First-principles data

We ran GGA-PBEsol on the band of the torsion of CH3 bonded to N (mixed with the skeletal bend at Si bonded to two C, N and O; rock of CH3 bonded to Si; the highest in wavenumber of 3 such; one mode per cell) at the reacting site after the step SiMe2(NMe2)2 → SiMe2(NMe2)* + NMe2* on (-111)-oriented monoclinic HfO2 with a bare surface (lateral cell size 1.3 nm²) (remark: such values missed their lab check in r2SCAN+rVV10; the product may have lower forms) and found that its harmonic normal-mode frequency is 375 cm^-1. When Ge diffusing by the vacancy mechanism in Ti2AlC [P6_3/mmc] (substitutional on the Al site, paired with V_Al) is calculated with r²SCAN (remark: not checked against measurements; activation energies built on it missed their lab check), the in-plane migration barrier, (001) plane is 0.93 eV and the E_saddle,max (solute hops) − E_min (solute–vacancy pair) is 0.66 eV. We ran HSE on Sr/Nb co-substituted Pca2₁ HfO2 (Sr on 3.12% of cation sites, Nb on 6.25% of cation sites) (σ = 0, single SQS configuration, Hf29Nb2SrO64) (remark: not checked against measurements) and found that its arithmetic mean of the Voigt and Reuss bulk moduli is 206 GPa and its Hill shear modulus, GH is 112 GPa. When a Zr atom (bonded to 6 O at 1.98 to 2.30 Å; 2.4 Å from the defect's centre; 3.2 Å into the amorphous Hf0.5Zr0.5O2 from the SiO2/Hf0.5Zr0.5O2 interface nearest the channel's lower face) at an O vacancy (charge +2; 0.9 Å into the amorphous Hf0.5Zr0.5O2 from the SiO2/Hf0.5Zr0.5O2 interface nearest the channel's lower face) in a stack of (001) silicon with Hf0.5Zr0.5O2 over an interlayer of SiO2 is calculated with HSE06 ΔSCF (remark: atoms' shifts narrowly missed their lab check; one small model of the interface; includes a wider rearrangement of the stack; atoms move off their sites; without the defect, a final state kept from drawing electrons into an empty level; a final state kept from drawing electrons into an empty level), the defect-induced shift in the Zr 3d binding energy of the same atom is 0.00 eV. We ran HSE06 on r2SCAN geometries on a Zn atom (bonded to 4 O at 1.95 to 2.03 Å) in amorphous multicomponent oxide with In, Ga and Zn cations in a mole ratio of 2:1:3 (defect-free, melt-quenched sample 4) (remark: such values missed their lab check; a learned potential made the glass) and found that its ⁶⁷Zn quadrupole coupling C_Q (eQV_zz/h) is 23.4 MHz. When the second transition state in the aqueous cleavage of the In-O bond of In(OH)2(H2O)-OSn(OH)3 (a cluster model of an oxide of In, Ga, Zn or Sn, such as IGZO or ITO) by HF2⁻ (3 further explicit waters, etchant at 1 mol/L, a path on which the metal first binds the new group; at this point: In-F forms and In-O breaks) is calculated with B3LYP-D4/C-PCM, the length of the In–O bond to the leaving group is 2.122 Å, the absolute value of the imaginary frequency is 129 cm^-1, the r(In–F, forming) is 2.566 Å and the ∠(incoming group···central atom–leaving group) is 87 degrees. We ran DFT-LDA on parallel CdI2-type ZnBr2-on-ZrS2 bilayer in AbC BcA registry (anion positions in capital letters, lowest plane first, strained to remove the lattice mismatch) (remark: not checked against measurements) and found that its absolute VBM position (referenced to the vacuum above) is -6.462 eV and its conduction-band minimum (CBM) measured from the upper-surface vacuum level is -5.470 eV. When an O atom (bonded to 3 In and 1 Ga; 2.56 Å from the defect) at interstitial H (charge +1; as a hydroxyl; nearest metals In at 2.5 Å, In at 2.5 Å, Ga at 2.5 Å, Ga at 2.5 Å and In at 2.9 Å) in amorphous multicomponent oxide with In, Ga and Zn cations in a mole ratio of 2:1:1 is calculated with r²SCAN (remark: not checked against measurements; a learned potential made the glass; without the cell's charged background, about 0.2 eV higher per unit of positive charge; with the core hole its sign may differ), the initial-state O 1s core-level shift (CLS) from the mean O binding energy in the defect-free film is 0.19 eV and the O 1s BE shift (initial state only, same atom, defective minus pristine) is 0.06 eV. When the reaction O-Zr(MeCp)2(OMe)* + O3 → O-Zr(MeCp)(OMe)(MeCpO3)* (oxidant's insertion; following O-H* + Zr(MeCp)2Me(OMe) → O-Zr(MeCp)2(OMe)* + CH4; the grafted Zr is bonded to one O of the surface) on hydroxylated α-cristobalite SiO2(101) with 4.9 single silanols per nm² (1.63 nm² slab cell) is calculated with HSE06-D3(BJ)//r2SCAN+rVV10 with a ωB97M-V cluster correction (remark: not checked against measurements; one determinant describes ozone poorly), the activation barrier from the adsorbed state is -0.08 eV and the energetic span δE, max(Ej − Ei) with state j after state i is 0.00 eV. We ran r2SCAN+rVV10 on a single Na adatom on monolayer 1T-HfS2 (remark: may depend on the cell and k-mesh) and found that its minimum adatom–S distance at the TS of the lowest-barrier hop is 2.68 Å, its Δz from the clean surface's topmost atom, at the saddle point of the hop with the lowest activation energy is 1.93 Å, its net Bader charge at the saddle point of the lowest-energy hopping path is 0.91 e and its absolute value of the Hirshfeld-projected spin moment on the adatom, easiest-hop TS is 0.00 μB. We ran TASK on H_i near HfO2/In-terminated InP(001) (4.3 Å into the amorphous HfO2 from interface 1, the upper cation-terminated (001) face of InP against HfO2, bonded to 1 O at charge +1, bonded to 3 Hf at charge -1) (remark: one site in one model; shallow levels aren't counted; includes a wider rearrangement of the stack) and found that its charge state stable throughout the band gap of InP is 1 e. We ran r²SCAN on an O atom (bonded to 3 Ga; 3.60 Å from the defect) at interstitial H (charge -1; as a hydroxyl; nearest metals Ga at 2.5 Å, Ga at 2.5 Å, Ga at 2.7 Å, Ga at 3.2 Å and Ga at 3.2 Å) in Ga2O3 in the amorphous phase (remark: such values missed their lab check; a learned potential made the glass; metals trap two of the electrons) and found that its ¹⁷O NMR quadrupolar coupling parameter C_Q is 6.14 MHz and its quadrupolar asymmetry parameter ηQ is 0.39. We ran r²SCAN on oxygen-vacancy–nitrogen complex near the interface of an amorphous HfO2 film on amorphous SiO2 (z = 2.7 Å into amorphous HfO2, with z = 0 at interface 1) (remark: one site in one model; shallow levels aren't counted; the passivant doesn't stay bonded at the defect; the defect moves or rebonds away from this site; includes a wider rearrangement of the stack; a more oxidized form may be more stable) and found that its stable charge state at the a-HfO2 VBM is 5 e and its stable charge state at the CBM of amorphous HfO2 is -1 e. We ran r2SCAN+rVV10 on the etch step (*N)3Si(NH2) + HCl(g) → (*N)2SiCl(NH2) + *NH (HCl breaking the Si-N back bond) on β-Si3N4(10-10) with surface group densities of 4.5 nm⁻² for NH2 and 4.5 nm⁻² for NH (periodic slab with a lateral area of 1.32 nm²) (remark: this method missed its lab check on barriers; a higher saddle may lie on the way; the saddle covers only a later part of the step) and found that its barrier height relative to the separated reactants is 0.73 eV. When Zn(C2H5)2* dissociation into Zn(C2H5)* and C2H5* on W(110) is calculated with harmonic transition-state theory on rev-vdW-DF2 (remark: this method missed its lab check on barriers; it probably has a faster way to split), the log10 of the forward rate constant in s⁻¹ at 200 °C is 12.4, the log10 of the forward rate constant in s⁻¹ at 300 °C is 12.4, the log10 of the forward rate constant in s⁻¹ at 400 °C is 12.5, the log10(k_rev/s⁻¹) at 300 °C, per site at unit coverages is 4.9 and the log10 of the reactive sticking coefficient at 300 °C is 0.0. When the step from cyclo[CCHCHCHCHCH]* and O* (initial state) to cyclo[CCCHCHCHCH]* and OH* (final state) on the Rh(100) facet is calculated with harmonic transition-state theory on RPBE//rev-vdW-DF2, the lg(kf/s⁻¹) at 200 °C, site-normalised, unit coverages is 4.0, the lg(kf/s⁻¹) at 300 °C, site-normalised, unit coverages is 5.5, the lg(kf/s⁻¹) at 400 °C, site-normalised, unit coverages is 6.6 and the log10(k_rev/s⁻¹) at 300 °C, per site at unit coverages is 2.6. We ran r2SCAN+rVV10//rev-vdW-DF2 on CH3CH2I(ads) → CH3CHI(ads) + H(ads) on Ru(0001) with 0.6 nm⁻² of preadsorbed para-cymene (1.59 nm² cell, cymene: p-cymene) (remark: the same calculation in rev-vdW-DF2 missed its lab check on clean surfaces' barriers; only an estimate, as no saddle converged; the clean surface's cell may differ in width; the clean surface's value is doubtful; further bonds break past the saddle; the top lies below the separated reactants or products) and found that its transition-state energy relative to that on the clean surface, both referenced to the gas phase is 0.41 eV. We ran r²SCAN on the Zn interstitial in MoC [P-6m2] and found that its partial charge on zinc from Bader analysis is 0.18 e, its μ(Zn) is 0 μB, its V_rel is 14.9 Å³, its nearest Zn–C separation is 1.86 Å and its nearest Zn–Mo separation is 2.34 Å. We ran binary-encounter-Bethe (BEB) theory on Hartree-Fock orbitals with an ωB97M-V threshold on gaseous GeCl3(O2CH) (name: trichloro(formato)germane) (remark: not checked against measurements) and found that its Maxwellian-averaged ionization rate coefficient at an electron temperature of 2 eV is 1.4e-16 m³/s, its Maxwellian-averaged ionization rate coefficient at an electron temperature of 3 eV is 1.7e-15 m³/s and its Maxwellian-averaged ionization rate coefficient at an electron temperature of 5 eV is 1.4e-14 m³/s. When a substitutional Ti impurity at the Si site neighboring a substitutional Cl impurity at the C site in 4H-SiC (4H polytype, charge 0, spin 1/2, on the quasi-cubic site of C and the quasi-cubic site of Si, about Cs symmetry, nucleus: Si with 4 C at 1.83 to 1.90 Å, 3.23 Å from the atom with the most spin, mean of 2 alike) is calculated with HSE (remark: the ground state is unsure), the net spin within the atom's Voronoi cell is 0.005 electrons, the site-projected net spin of s character (PAW sphere) is 0.001 electrons and the atomic p spin population ρp (PAW sphere) is 0.002 electrons. When the ligand transfer F* + B(NMe2)3 → NMe2* + BF(NMe2)2, which hands NMe2 to a top La atom (originally bonded to 9 F) on LaF3(0001) (lateral cell area of 1.33 nm²) is calculated with r2SCAN+rVV10, the ZPVE correction to the adsorption energy before reaction is 0.01 eV. When a V_Si-3H complex near the Si3N4/Si(001) interface (3.8 angstroms inside the silicon from interface 1) is calculated with HISS (remark: one site in one model; the defect moves or rebonds away from this site; includes a wider rearrangement of the stack; the carrier is trapped on other atoms nearby; not checked against measurements), the passivation reaction energy referenced to molecular H2 (EF at Si mid-gap, negative = exothermic) is -2.22 eV. When an ordered monolayer of the phosphonic acid C10H6F17O3P (R-PO(OH)2 → RPO3H* + H*, R = 1H,1H,2H,2H-perfluorodecyl, H* on a surface anion) on unmodified MgO (100) surface (3.79 molecules/nm², 2 per cell) is calculated with r2SCAN+rVV10 on rev-vdW-DF2 geometries (remark: not checked against measurements; protons moved, so the layer isn't quite the equation's product; the molecules pull a cation off the surface, and may etch it), the ΔE_rxn per molecule (vs uncoated surface + gas, negative if favourable) is -3.55 eV. When gaseous Sn(allyl)Me3 (name: (allyl)trimethyltin) is calculated with CCSD(T)//ωB97X-D3(BJ) (remark: not checked against measurements; the ion is at best metastable), the EA_adiab is -0.48 eV and the anion VDE is 0.71 eV.